hybrid DFT (HSE06) run on PdPuOTe2 (P4/nmm) finished: computed band-gap energy = 0.00 eV
DFT (r2SCAN) run on TaCrGaC (P63mc) finished: Vzz(C) = 0.41 ×10²¹ V/m², η of the EFG at C = 0.00
DFT (r2SCAN) run on YRu2RhGa4 (R-3m) finished: computed band-gap energy = 0.00 eV
DFT (r2SCAN) run on YRh2In2 (P21/m) finished: Rh–In nearest-neighbor distance = 2.61 Å, Y–Rh nearest-neighbor distance = 2.89 Å